Relaxed structures from a DFT study of randomly placed Mo atoms on Al sites in CuAl2 (I4/mcm); 2.9 per 100 lattice sites, or 4% of the Al sites

They can include metastable forms, forms that only their symmetry keeps from distorting, and reference structures, such as a clean host or a free molecule. Many lattices were held, and may come from another functional. Learned potentials proposed many of the starting structures, and made any amorphous part.

A periodic cell (134 Al, 70 Cu and 6 Mo atoms), relaxed in PBEsol with the lattice free:
210
Lattice="-12.022 -6.0118 4.7498 -6.0084 12.0063 -4.7649 -3.0293 -9.0342 -11.9537" pbc="T T T"
Cu -9.104 2.897 -15.522
Al -8.178 -1.053 -14.335
Al -10.072 0.846 -14.302
Cu -8.961 -3.09 -13.113
Cu -12.115 -0.008 -13.109
Cu -9.147 2.953 -13.123
Al -10.994 -4.098 -12.178
Al -10.099 -1.121 -12.051
Al -14.137 -5.139 -11.97
Al -8.137 -5.147 -11.986
Al -12.901 -2.159 -11.981
Al -3.937 -7.015 -11.916
Al -17.127 -3.987 -11.898
Al -5.021 -4.034 -11.943
Al -18.979 -2.057 -11.938
Al -6.981 -2.136 -11.896
Al -14.173 0.846 -11.929
Al -8.226 0.834 -11.911
Al -11.185 2.027 -11.922
Al -16.106 -1.097 -11.813
Cu -9.057 -9.005 -10.792
Cu -18.118 -6.137 -10.769
Cu -6.07 -6.05 -10.785
Cu -12.078 -6.025 -10.78
Cu -14.998 -3.083 -10.774
Cu -6.059 -0.007 -10.754
Cu -9.049 3.045 -10.777
Cu -8.997 -3.068 -10.703
Cu -12.078 -0.048 -10.727
Al -9.919 -11.091 -9.589
Al -12.901 -9.888 -9.595
Al -17.142 -8.164 -9.559
Al -5.11 -8.073 -9.568
Al -14.133 -6.941 -9.569
Al -10.037 -5.069 -9.56
Al -16.119 -5.041 -9.563
Al -19.175 -4.155 -9.561
Al -12.986 -3.979 -9.597
Al -6.862 -3.946 -9.569
Mo -17.408 -2.322 -9.609
Al -11.083 -2.062 -9.559
Al -14.17 -1.008 -9.585
Al -8.118 -0.925 -9.555
Al -16.072 0.903 -9.571
Al -10.036 0.974 -9.564
Al -7.023 2.061 -9.592
Al -11.106 3.929 -9.561
Al -8.095 5.148 -9.563
Al -7.032 -9.985 -9.547
Al -8.134 -6.956 -9.545
Al -3.982 -4.982 -9.464
Al -5.026 -2.06 -9.508
Al -13.037 2.009 -9.547
Al -10.977 -7.913 -9.41
Cu -11.99 -11.99 -8.423
Cu -15.032 -9.026 -8.404
Cu -9.042 -9.04 -8.376
Cu -18.138 -6.126 -8.365
Cu -6 -6.057 -8.408
Cu -12.097 -5.976 -8.368
Cu -15.056 -3.063 -8.392
Cu -9.052 -2.951 -8.361
Cu -12.101 -0.029 -8.356
Cu -18.17 0.051 -8.406
Cu -6.059 0.056 -8.374
Cu -15.093 2.955 -8.365
Cu -9.033 3.043 -8.386
Cu -5.993 5.951 -8.369
Al -16.164 -1.077 -7.362
Al -19.02 -2.044 -7.257
Al -7.948 7.055 -7.286
Al -14.083 -11.056 -7.207
Al -11.082 -9.956 -7.194
Al -12.966 -8.027 -7.189
Al -7.065 -8.034 -7.194
Al -16.039 -6.994 -7.194
Al -3.952 -6.847 -7.187
Mo -9.63 -6.576 -7.187
Al -14.141 -5.064 -7.166
Al -7.787 -4.803 -7.193
Al -17.143 -3.951 -7.235
Al -11.083 -3.979 -7.201
Mo -5.14 -3.815 -7.161
Al -13.043 -2.082 -7.194
Al -6.989 -1.99 -7.171
Al -4.046 -0.994 -7.185
Al -10.02 -0.918 -7.17
Al -14.209 0.869 -7.176
Al -8.109 0.99 -7.169
Al -11.098 2.045 -7.197
Al -5.096 2.083 -7.183
Al -12.985 3.941 -7.205
Al -7.031 4.012 -7.153
Al -9.912 5.122 -7.19
Al -6.931 9.915 -7.172
Al -17.115 2.008 -7.14
Al -2.02 -4.885 -7.028
Cu -12.095 -11.973 -6.021
Cu -9.034 -9.08 -6.002
Cu -15.029 -9.008 -6.026
Cu -6.003 -6.071 -5.972
Cu -12.073 -5.966 -5.993
Cu -15.068 -3.007 -5.989
Cu -9.063 -2.944 -5.979
Cu -2.942 -2.882 -5.963
Cu -18.055 -0.042 -6.001
Cu -12.108 -0.026 -5.985
Cu -6.051 0.088 -5.974
Cu -14.977 3.002 -5.99
Cu -9.05 3.041 -5.991
Cu -11.957 5.987 -5.967
Cu -6.02 5.963 -5.96
Cu -9.003 8.978 -5.948
Al -10.97 -7.932 -4.971
Al -3.974 -4.93 -4.874
Al -14.127 -13.013 -4.849
Al -12.934 -9.867 -4.841
Al -8.108 -7.001 -4.83
Al -14.068 -6.95 -4.814
Al -16.015 -5.073 -4.83
Al -9.982 -5.074 -4.84
Al -13.019 -3.964 -4.782
Al -6.864 -3.946 -4.806
Al -17.087 -2.065 -4.821
Al -11.105 -2.063 -4.792
Al -5.024 -2.07 -4.848
Al -14.158 -0.969 -4.786
Al -8.07 -0.908 -4.778
Al -10.045 0.928 -4.828
Al -3.898 0.86 -4.819
Al -16.05 0.985 -4.806
Al -12.992 2.019 -4.789
Al -11.089 3.912 -4.795
Al -14.058 5.041 -4.805
Al -7.02 2.082 -4.739
Mo -18.708 2.299 -4.75
Al -5.069 3.912 -4.7
Al -9.861 6.9 -4.717
Al -7.07 7.891 -4.654
Al -7.97 4.948 -4.534
Cu -14.948 -8.948 -3.635
Cu -12.027 -6.001 -3.593
Cu -6.017 -6.026 -3.593
Cu -15.052 -3.057 -3.592
Cu -8.976 -3.032 -3.637
Cu -3.009 -2.967 -3.576
Cu -5.968 -0.051 -3.62
Cu -12.078 -0.038 -3.6
Cu -9.111 2.885 -3.603
Cu -2.897 2.939 -3.584
Cu -14.989 3 -3.569
Cu -12.031 5.961 -3.595
Cu -9.055 9.036 -3.557
Cu -5.942 5.938 -3.543
Al -9.943 -6.949 -2.463
Al -12.915 -8.049 -2.384
Al -14.078 -5.1 -2.376
Al -8.026 -5.069 -2.407
Al -4.99 -3.993 -2.384
Al -11.033 -3.929 -2.438
Al -13.007 -2.086 -2.415
Al -6.925 -2.08 -2.438
Al -16.007 -1.001 -2.404
Al -3.926 -0.971 -2.398
Al -9.967 -0.948 -2.433
Al -14.11 0.917 -2.393
Al -8.014 0.941 -2.409
Al -1.979 0.91 -2.392
Al -4.9 1.934 -2.395
Al -17.103 1.989 -2.425
Al -11.14 2.002 -2.394
Mo -6.811 3.646 -2.393
Al -9.991 4.909 -2.402
Al -3.991 4.9 -2.361
Al -15.899 5.084 -2.354
Mo -8.242 6.762 -2.375
Al -14.005 7.003 -2.386
Al -11.006 7.969 -2.368
Al -12.982 3.951 -2.349
Cu -8.965 -2.999 -1.25
Cu -11.957 -5.935 -1.224
Cu -15.062 -3.05 -1.198
Cu -5.964 -0.062 -1.215
Cu -12.046 -0.049 -1.21
Cu -9.104 2.885 -1.204
Cu -2.915 2.933 -1.183
Cu -15.083 2.984 -1.19
Cu -12.024 5.965 -1.193
Al -8.032 -0.938 -0.051
Al -10.919 -7.91 -0.029
Al -13.922 -6.997 0.004
Al -9.916 -5.023 -0.034
Al -6.921 -3.982 -0.024
Al -12.914 -3.943 -0.033
Al -5.031 -2.062 0.003
Al -11.009 -2.036 -0.028
Al -14.083 -0.989 -0.012
Al -2.058 -1.009 -0.02
Al -16.016 0.881 -0.035
Al -9.995 0.916 0.002
Al -3.927 0.894 0.012
Al -13.029 2.01 -0.016
Al -7.023 2.042 -0.043
Al -17.188 3.81 -0.017
Cu -8.951 -2.973 1.149
Cu -11.928 -5.947 1.195
Cu -12.024 -0.002 1.182
Al -10.985 -3.941 2.397
Al -12.905 -2.081 2.378
Cu -11.966 -6.065 3.574

A periodic cell (134 Al, 70 Cu and 6 Mo atoms), relaxed in PBEsol with the lattice free:
210
Lattice="-2.9748 -3.0373 -11.9796 -3.0194 -15.0042 2.3618 -14.995 2.9926 2.4371" pbc="T T T"
Cu -5.925 -6.004 -10.816
Cu -8.931 -3.087 -10.77
Cu -2.932 -3.025 -10.77
Al -5.136 -14.144 -9.604
Al -8.01 -13.029 -9.602
Al -9.923 -11.022 -9.613
Al -6.842 -9.983 -9.593
Al -4.961 -8.031 -9.59
Al -7.922 -6.999 -9.575
Al -9.876 -5.112 -9.558
Al -3.905 -5.035 -9.592
Al -12.923 -4.038 -9.588
Al -6.879 -3.989 -9.602
Al -10.994 -2.138 -9.589
Al -4.977 -2.065 -9.604
Al -13.943 -0.981 -9.574
Al -10.597 -7.816 -9.525
Cu -8.98 -15.066 -8.413
Cu -11.818 -12.111 -8.412
Cu -5.976 -12.022 -8.424
Cu -15.039 -8.962 -8.406
Cu -11.963 -6.059 -8.363
Cu -17.973 -6.028 -8.383
Cu -5.934 -6.027 -8.397
Cu -8.967 -3.083 -8.369
Cu -14.943 -3.023 -8.371
Cu -2.957 -2.983 -8.357
Cu -8.821 -9.073 -8.326
Al -13.689 -10.77 -7.528
Al -11.005 -16.07 -7.255
Al -11.045 -9.975 -7.254
Al -5.098 -15.935 -7.242
Al -18.893 -14.092 -7.179
Al -12.922 -14.087 -7.205
Al -8.068 -11.209 -7.2
Al -17.04 -10.023 -7.194
Al -4.977 -9.963 -7.203
Al -18.919 -8.081 -7.19
Al -12.969 -8.072 -7.177
Al -15.954 -7.003 -7.182
Al -14.034 -5.086 -7.177
Al -7.966 -5.057 -7.177
Al -17.016 -3.976 -7.182
Al -11.032 -3.999 -7.176
Al -5.002 -4.008 -7.183
Al -6.939 -2.155 -7.156
Al -12.915 -2.067 -7.167
Al -9.894 -0.995 -7.166
Al -15.844 -0.898 -7.153
Al -7.034 -14.03 -7.101
Al -9.916 -13.09 -7.122
Mo -15.493 -12.532 -7.142
Al -6.879 -8.075 -7.113
Al -9.849 -6.921 -7.061
Al -4.031 -7.086 -7.037
Cu -9.063 -15.159 -6.006
Cu -14.915 -15.073 -6.022
Cu -18.036 -12.011 -6.001
Cu -12.061 -12.034 -6.009
Cu -5.93 -11.993 -6.038
Cu -15.002 -9.072 -5.99
Cu -9.108 -9.05 -5.984
Cu -17.94 -6.032 -5.982
Cu -11.992 -6.043 -5.976
Cu -6.002 -6.026 -5.968
Cu -14.999 -2.999 -5.974
Cu -9.015 -3.047 -5.968
Cu -3.008 -2.938 -5.965
Cu -11.977 -0.046 -5.964
Al -16.893 -13.952 -4.997
Al -6.999 -15.88 -4.787
Al -10.987 -14.032 -4.784
Al -5.092 -13.994 -4.8
Al -14.081 -13.015 -4.786
Mo -8.159 -12.907 -4.837
Al -15.995 -11.109 -4.776
Al -10.006 -11.093 -4.773
Al -3.927 -11.035 -4.808
Al -7.232 -10.232 -4.781
Al -18.951 -9.987 -4.795
Al -12.936 -9.978 -4.781
Mo -5.346 -8.489 -4.828
Al -17.011 -8.078 -4.775
Al -11.075 -8.075 -4.765
Al -8.011 -7.076 -4.78
Al -14.042 -7.011 -4.777
Al -15.914 -5.075 -4.769
Al -3.99 -5.1 -4.786
Al -12.962 -3.991 -4.781
Al -6.98 -4.017 -4.762
Al -11.064 -2.083 -4.76
Al -5.101 -2.122 -4.758
Al -14.042 -0.96 -4.773
Al -8.083 -1.024 -4.783
Al -9.943 -5.108 -4.747
Al -17.097 -2.104 -4.739
Al -15.941 0.969 -4.724
Cu -9.045 -15.113 -3.594
Cu -18.061 -12.014 -3.594
Cu -12.046 -12.036 -3.588
Cu -5.959 -12 -3.606
Cu -14.993 -9.073 -3.599
Cu -2.933 -9.062 -3.611
Cu -6.052 -6.062 -3.594
Cu -17.927 -6.049 -3.571
Cu -12.016 -6.032 -3.579
Cu -9.037 -3.052 -3.575
Cu -3.027 -3.052 -3.597
Cu -15.003 -3.012 -3.574
Cu -6.097 -0.124 -3.571
Cu -11.996 -0.014 -3.556
Cu -9.085 -9.05 -3.548
Al -4.078 -7.12 -2.579
Al -5.125 -15.834 -2.361
Al -12.975 -14.07 -2.393
Al -9.912 -13.058 -2.409
Al -16.026 -13.022 -2.433
Al -14.105 -11.107 -2.397
Al -17.047 -9.988 -2.383
Al -11.118 -9.959 -2.373
Al -5.02 -9.956 -2.445
Al -12.984 -8.063 -2.366
Al -6.947 -8.109 -2.425
Al -15.921 -7.022 -2.379
Al -10.024 -6.992 -2.362
Al -14.068 -5.055 -2.382
Al -8.073 -5.109 -2.383
Al -2.14 -5.144 -2.426
Al -17.074 -3.996 -2.377
Al -11.084 -3.995 -2.376
Al -5.051 -4.044 -2.407
Al -12.953 -2.059 -2.357
Al -6.978 -2.143 -2.37
Al -1.023 -1.982 -2.407
Al -15.968 -0.959 -2.371
Al -9.932 -0.991 -2.374
Al -4.038 -0.955 -2.41
Al -14.04 0.933 -2.378
Al -7.102 -13.92 -2.267
Al -4.042 -13.042 -2.306
Al -8.088 -11.196 -2.349
Cu -18.033 -11.996 -1.201
Cu -12.027 -12.006 -1.208
Cu -5.999 -11.918 -1.21
Cu -14.987 -9.052 -1.189
Cu -9.022 -8.979 -1.202
Cu -3 -9.045 -1.213
Cu -6.022 -6.064 -1.185
Cu -12.056 -6.025 -1.18
Cu -9.027 -3.07 -1.179
Cu -15.015 -2.996 -1.178
Cu -3.011 -3.047 -1.216
Cu -6.069 -0.102 -1.176
Cu -11.961 -0.006 -1.167
Mo -5.196 -14.205 -0.052
Al -6.88 -3.948 -0.077
Al -2.043 -0.861 -0.068
Al -11.042 -14.04 -0.015
Al -14.042 -12.97 -0.003
Mo -8.285 -12.859 -0.009
Al -15.954 -11.081 -0.009
Al -3.963 -11.106 -0.012
Al -10.013 -10.944 0.032
Al -7.065 -10.011 -0.016
Al -12.927 -9.932 0.027
Al -17.074 -8.134 0.009
Al -5.044 -8.082 -0.012
Al -14.074 -6.995 0.026
Al -2.04 -6.987 -0.038
Al -8.082 -6.926 0.013
Al -15.95 -5.072 0.024
Al -10.025 -5.081 -0.001
Al -3.924 -5.072 -0.027
Al -12.991 -3.968 0.026
Al -0.928 -3.922 -0.04
Al -11.042 -2.081 0.034
Al -5.027 -2.07 -0.004
Al -8.056 -1.009 0.021
Al -14.062 -0.915 0.016
Al -9.917 0.965 0.027
Al -10.975 -7.932 0.2
Cu -17.932 -12.078 1.196
Cu -12.029 -11.988 1.193
Cu -6.01 -11.934 1.162
Cu -15.038 -9.051 1.207
Cu -3.015 -9.013 1.174
Cu -9.012 -8.928 1.235
Cu -12.084 -5.997 1.224
Cu -5.894 -6.016 1.198
Cu -8.959 -3.058 1.209
Cu -15.033 -2.973 1.201
Cu -11.971 -0.006 1.213
Al -7.014 -13.979 2.143
Al -4.057 -13.058 2.25
Al -9.916 -13.01 2.338
Al -8.049 -11.114 2.32
Al -15.832 -12.894 2.4
Al -17.099 -10.023 2.391
Al -11.062 -9.921 2.437
Al -12.991 -8.068 2.431
Al -15.984 -6.998 2.407
Mo -9.548 -6.401 2.391
Al -14.109 -5.038 2.406
Al -11.065 -3.951 2.373
Al -12.959 -2.031 2.398
Al -13.994 0.967 2.442
Al -13.896 -10.916 2.628
Cu -17.926 -12.059 3.598
Cu -11.91 -12.034 3.58
Cu -15.069 -8.992 3.612

A periodic cell (134 Al, 70 Cu and 6 Mo atoms), relaxed in PBEsol with the lattice free:
210
Lattice="12.0234 -5.9831 -0.006 -3.0344 -9.0196 11.9996 -2.9819 -8.9385 -11.9263" pbc="T T T"
Cu -2.919 -8.875 -10.754
Al 7.071 -14.055 -9.565
Al 4 -12.924 -9.599
Al 2.067 -11.053 -9.585
Al -1.012 -9.989 -9.539
Cu 6.05 -11.986 -8.379
Cu 2.999 -9.013 -8.352
Cu 3.122 -15.008 -8.342
Cu 0.054 -12.008 -8.326
Cu -2.916 -8.892 -8.334
Al 7.091 -15.943 -7.243
Al 2.063 -12.983 -7.158
Al 8.113 -12.871 -7.17
Al 3.974 -11.056 -7.171
Al -2.108 -11.023 -7.204
Al 0.957 -9.953 -7.173
Al 7.008 -9.894 -7.186
Al -0.903 -8.01 -7.156
Al -0.883 -14.058 -7.143
Al 5.157 -14.042 -7.145
Cu -0.027 -11.981 -5.958
Cu 6.04 -11.941 -5.991
Cu 3.009 -9.007 -5.963
Cu 6.065 -17.881 -5.9
Cu 3.071 -14.956 -5.949
Cu -2.957 -8.929 -5.94
Cu -0.011 -5.989 -5.947
Al 6.887 -19.974 -4.772
Al 5.102 -15.843 -4.754
Al 0.974 -14.052 -4.763
Al 7.041 -13.958 -4.772
Al -2.053 -12.871 -4.757
Al 4.019 -12.915 -4.761
Al 2.058 -11.031 -4.765
Al 8.076 -10.99 -4.788
Al -0.945 -9.93 -4.772
Al 5.076 -9.916 -4.792
Al 6.987 -7.998 -4.822
Al 3.958 -6.944 -4.77
Al 2.118 -17.001 -4.729
Al 8.056 -16.932 -4.73
Al -1.001 -15.942 -4.709
Al 0.972 -8.018 -4.743
Al -2.05 -6.903 -4.713
Al -0.937 -3.93 -4.742
Cu 0.027 -11.975 -3.572
Cu 6.045 -11.953 -3.596
Cu 3.019 -8.974 -3.57
Cu 9.018 -8.965 -3.605
Cu 6.021 -17.826 -3.513
Cu 3.065 -14.928 -3.545
Cu -3.037 -14.843 -3.548
Cu -2.965 -8.963 -3.542
Cu -0.004 -5.984 -3.529
Al 4.758 -19.728 -2.419
Al -2.08 -17.006 -2.371
Al 0.967 -15.895 -2.375
Al -0.958 -13.99 -2.377
Al 2.086 -12.913 -2.364
Al 9.911 -11.07 -2.366
Al -2.009 -11.035 -2.363
Al 3.984 -11.001 -2.391
Al 0.98 -9.927 -2.359
Al 6.961 -9.93 -2.402
Al 5.072 -8.015 -2.391
Al 11.026 -7.991 -2.403
Al 8.076 -6.929 -2.404
Mo 6.583 -21.474 -2.316
Al 2.047 -18.824 -2.346
Al 3.946 -16.984 -2.349
Al 7.047 -15.856 -2.271
Al 5.124 -14.004 -2.306
Al -4.008 -12.903 -2.328
Al -0.924 -8.022 -2.339
Al 2.104 -6.865 -2.344
Al 0.909 -3.925 -2.345
Al 8 -13.006 -2.228
Al 4.043 -4.916 -2.219
Cu 2.97 -14.982 -1.164
Cu -2.982 -14.941 -1.182
Cu 0.044 -11.987 -1.175
Cu 5.965 -11.925 -1.197
Cu 3.023 -8.958 -1.184
Cu 8.996 -9.014 -1.226
Cu 6.056 -6.01 -1.209
Cu 2.97 -20.929 -1.128
Cu 5.989 -17.957 -1.129
Cu -0.018 -17.911 -1.125
Cu -2.885 -9.038 -1.131
Cu -0.031 -5.962 -1.121
Cu 2.91 -2.962 -1.148
Al -4.066 -16.897 -0.126
Al 5.091 -21.904 0.02
Al 6.992 -20.018 0.04
Al -1.002 -15.925 0.042
Al 0.933 -14.053 0.018
Al 4.009 -12.993 0.01
Al -2.034 -12.912 0.042
Al 7.97 -11.081 0.008
Al 2.097 -11.042 0.024
Al 5.039 -9.924 0.035
Al 6.96 -8.074 -0.026
Al 0.992 -8.025 0.037
Al 4.025 -6.918 0.015
Al 8.093 -5.067 -0.048
Al 2.077 -5.048 0.042
Mo 5.373 -3.661 -0.024
Al 0.879 -2.012 0.038
Al 1.111 -19.81 0.101
Al -2.081 -18.925 0.085
Al 3.92 -18.862 0.123
Al 2.021 -16.999 0.073
Al 8.047 -16.955 0.066
Al 4.979 -15.944 0.068
Mo 6.852 -14.184 0.054
Al -0.878 -9.952 0.067
Al -2.109 -6.966 0.069
Al 10.069 -7.041 0.083
Al -0.998 -3.925 0.089
Cu 6.024 -17.996 1.244
Cu -2.984 -14.964 1.236
Cu 0.03 -12.016 1.225
Cu 5.943 -11.961 1.214
Cu 8.938 -9.068 1.165
Cu 3.01 -8.975 1.215
Cu 6.096 -6.041 1.187
Cu 2.993 -2.995 1.2
Cu 3.097 -20.983 1.259
Cu -0.04 -17.923 1.281
Cu 2.939 -14.978 1.25
Cu -2.914 -8.991 1.289
Cu -0.026 -6.038 1.254
Al 4.106 -4.971 2.226
Al -2.103 -17.048 2.435
Al 3.947 -17.02 2.433
Al -4.996 -15.916 2.449
Al 7.025 -15.861 2.409
Al -0.962 -14.033 2.448
Al 5.058 -14.032 2.366
Al -3.954 -12.945 2.438
Al 2.033 -12.942 2.447
Al 7.979 -12.937 2.403
Al -2.021 -11.067 2.437
Al 3.939 -11.04 2.403
Al 1.016 -10.002 2.443
Mo 11.186 -8.165 2.378
Al 5.111 -8.088 2.371
Al 8.149 -7.012 2.361
Al 2.152 -6.904 2.41
Al 0.99 -4.008 2.427
Al 5.104 -20.007 2.467
Al 2.079 -18.898 2.498
Al 0.944 -15.938 2.488
Al 9.926 -11.017 2.479
Al 6.98 -10.047 2.503
Al -0.89 -8.094 2.48
Cu 6.028 -17.895 3.614
Cu -2.981 -14.988 3.647
Cu 3.011 -14.979 3.628
Cu -0.017 -12.012 3.634
Cu 5.883 -12.041 3.631
Cu 3.045 -9.009 3.608
Cu 8.976 -8.99 3.594
Cu 0.08 -6.085 3.631
Cu -2.925 -9.033 3.665
Al -1.072 -3.986 4.737
Al 6.985 -19.982 4.806
Al 2.021 -17.044 4.834
Al 8.076 -17.009 4.824
Al 5.081 -15.846 4.814
Al 0.916 -14.051 4.824
Al 7.036 -13.932 4.821
Al -2.07 -12.966 4.827
Al 3.818 -12.894 4.818
Mo 8.103 -11.19 4.794
Al 5.063 -10.008 4.824
Al 7.005 -8.132 4.804
Al 4.037 -6.986 4.774
Al -2.028 -6.949 4.829
Al -0.979 -15.972 4.861
Al -0.921 -9.97 4.919
Al 0.976 -8.104 4.875
Al 1.896 -10.948 4.985
Cu 6.027 -17.941 6.003
Cu 2.954 -14.99 6.005
Cu 8.987 -14.983 6.027
Cu -0.095 -12.065 6.046
Cu 5.861 -12.047 6.045
Cu 3.052 -8.961 6.013
Cu 0.006 -5.949 5.99
Al 6.981 -9.989 7.027
Al 6.939 -15.921 7.207
Al 4.976 -14.042 7.228
Al 1.91 -12.96 7.237
Al 8.006 -12.841 7.203
Al -2.047 -10.992 7.241
Al 3.784 -11.032 7.197
Al -0.995 -14.089 7.27
Mo 0.698 -9.713 7.265
Al -1.14 -7.871 7.364
Cu 2.962 -14.998 8.391
Cu 8.906 -14.93 8.397
Cu -0.111 -12.038 8.443
Cu 5.802 -11.962 8.408
Cu 3.007 -8.989 8.421
Al 6.927 -13.971 9.591
Al 3.811 -12.922 9.634
Al 1.887 -11.008 9.563
Al -0.995 -9.929 9.573
Cu 8.961 -14.999 10.746
